First-principles data

CaPtAs (P-6m2)
functional: WC
density of states within about 0.2 eV of the Fermi level: 0.455 states/eV per atom

Ga4N2PAs (P-42m)
functional: PBEsol+D3(BJ)
theoretical band gap: 0.00 eV